r2SCAN run on wurtzite AlN alloyed with Ga at 50% of the cation sites, stress-free, one quasi-random Al24Ga24N48 cell finished: v_L along c at constant D = 9.32 km/s
LDA run on wurtzite GaN alloyed with Gd at 4.17% of the cation sites, stress-free, one quasi-random Ga46Gd2N48 cell (remark: not checked against measurements) finished: v_L along c at constant D = 7.70 km/s
r2SCAN run on wurtzite AlN with Yb on 33.3% of the cation sites, stress-free, one quasi-random Al32Yb16N48 cell finished: v_L along c at constant D = 6.66 km/s
r2SCAN run on wurtzite-type AlN with calcium substituted on 33.3% and vanadium on 16.7% of the cation sites, stress-free, one quasi-random Al24Ca16V8N48 cell finished: v_L along c at constant D = 7.56 km/s
PBEsol run on wurtzite Ga0.75Sc0.25N alloyed with Lu at 2.08% of the cation sites, stress-free, one quasi-random Ga35Sc12LuN48 cell (remark: not checked against measurements) finished: v_L along c at constant D = 6.98 km/s
LDA run on w-ZnO with 4.17% Hf and 4.17% compensating vacancies on the cation sublattice, stress-free, one quasi-random Zn44Hf2O48 cell (remark: not checked against measurements) finished: v_L along c at constant D = 5.63 km/s
PBEsol run on wurtzite-type AlN with strontium substituted on 4.17% and titanium on 4.17% of the cation sites, stress-free, one quasi-random Al44Sr2Ti2N48 cell finished: v_L along c at constant D = 9.94 km/s
r²SCAN+rVV10 run on wurtzite Zn0.67Mg0.33O with La on 12.5% of the cation sites and compensating vacancies on 6.25% of the cation sites, stress-free, one quasi-random Zn23Mg16La6O48 cell (remark: not checked against measurements) finished: v_L along c at constant D = 5.94 km/s
r²SCAN+rVV10 run on wurtzite-type AlN with magnesium substituted on 8.33% and hafnium on 8.33% of the cation sites, (0001) film at -1% biaxial strain, one quasi-random Al40Mg4Hf4N48 cell (remark: not checked against measurements) finished: v_L along c at constant D = 9.38 km/s
r2SCAN run on wurtzite Al0.83Sc0.17N alloyed with Lu at 8.33% of the cation sites, stress-free, one quasi-random Al36Sc8Lu4N48 cell finished: v_L along c at constant D = 8.47 km/s
LDA run on wurtzite AlN alloyed with Sc at 33.3% of the cation sites, (0001) film at -2% biaxial strain, one quasi-random Al32Sc16N48 cell (remark: not checked against measurements) finished: v_L along c at constant D = 8.98 km/s
PBEsol run on wurtzite AlN alloyed with Sc at 41.7% of the cation sites, (0001) film at 0% biaxial strain, one quasi-random Al28Sc20N48 cell (remark: not checked against measurements) finished: v_L along c at constant D = 7.93 km/s